DFT results

RuCp2 adsorbed on Ru(10-15) by rev-vdW-DF2 (remark: some starts fell apart, so it may be short-lived) → ΔE_ZPE,ads -0.23 eV, Bader net charge Q_ads -0.65 e, work function change upon adsorption at one adsorbate per 1.69 nm² -0.59 eV, top harmonic vibrational frequency of the adsorbed species 3119 1/cm
CH3C(CH3)NH adsorbed on Mo(321) by rev-vdW-DF2 → ΔE_ZPE,ads 0.01 eV, Bader net charge Q_ads -0.63 e, work function change upon adsorption at one adsorbate per 1.11 nm² -0.34 eV, top harmonic vibrational frequency of the adsorbed species 3319 1/cm
H₂ on a tetragonal MoSi₂(110) surface terminated by both Mo and Si atoms by rev-vdW-DF2 → ΔE_ZPE,ads 0.11 eV, Bader net charge Q_ads -0.10 e, work function change upon adsorption at one adsorbate per 1.25 nm² -0.11 eV, top harmonic vibrational frequency of the adsorbed species 2865 1/cm
adsorbed AlH₂(N(CH₃)₂) on RhAl(110) with Al/Rh termination by rev-vdW-DF2 → ΔE_ZPE,ads 0 eV, Bader net charge Q_ads 0.71 e, work function change upon adsorption at one adsorbate per 1.01 nm² -0.65 eV, top harmonic vibrational frequency of the adsorbed species 2998 1/cm
adsorbed SiI₃CH₂CHCH₂ on Ni–Si-terminated NiSi(010) (lattice constants ordered b < a < c) by rev-vdW-DF2 → ΔE_ZPE,ads 0.02 eV, Bader net charge Q_ads -1.17 e, work function change upon adsorption at one adsorbate per 1.16 nm² -0.72 eV, top harmonic vibrational frequency of the adsorbed species 2955 1/cm
Ni(111) with adsorbed Zn(C₂H₅)₂ by rev-vdW-DF2 (remark: some starts fell apart, so it may be short-lived) → ΔE_ZPE,ads -0.07 eV, Bader net charge Q_ads 0.01 e, work function change upon adsorption at one adsorbate per 0.85 nm² -0.93 eV, top harmonic vibrational frequency of the adsorbed species 2979 1/cm
Cu(111) with adsorbed SiI₂(CH₃)₂ by rev-vdW-DF2 → ΔE_ZPE,ads 0 eV, Bader net charge Q_ads 0.11 e, work function change upon adsorption at one adsorbate per 0.9 nm² -1.54 eV, top harmonic vibrational frequency of the adsorbed species 3041 1/cm
Al(C2H5)2Cp adsorbed on Al-terminated θ-CuAl2(001) by rev-vdW-DF2 → ΔE_ZPE,ads -0.05 eV, Bader net charge Q_ads -1.67 e, work function change upon adsorption at one adsorbate per 1.83 nm² -0.35 eV, top harmonic vibrational frequency of the adsorbed species 3084 1/cm
H₂ adsorbed on RhSi(011) (MnP type, b < a < c setting) with Si termination by rev-vdW-DF2 → ΔE_ZPE,ads 0.04 eV, Bader net charge Q_ads -0.01 e, work function change upon adsorption at one adsorbate per 1.58 nm² 0.00 eV, top harmonic vibrational frequency of the adsorbed species 4259 1/cm
SiI₂ on the silicon-terminated PtSi(011) surface, Miller index referred to axes b < a < c by rev-vdW-DF2 → ΔE_ZPE,ads 0.03 eV, Bader net charge Q_ads 0.12 e, work function change upon adsorption at one adsorbate per 1.58 nm² 0.16 eV, top harmonic vibrational frequency of the adsorbed species 330 1/cm
AlH2(iPr-amd) adsorbed on Al/Ni-terminated NiAl(110), iPr-amd: N,N'-diisopropylacetamidinate by rev-vdW-DF2 → ΔE_ZPE,ads 0.01 eV, Bader net charge Q_ads 0.44 e, work function change upon adsorption at one adsorbate per 1.64 nm² -1.10 eV, top harmonic vibrational frequency of the adsorbed species 3091 1/cm
CH3F adsorbed on Al-terminated Al3Ta(110) by rev-vdW-DF2 → ΔE_ZPE,ads 0.03 eV, Bader net charge Q_ads -0.10 e, work function change upon adsorption at one adsorbate per 1.4 nm² -0.44 eV, top harmonic vibrational frequency of the adsorbed species 3078 1/cm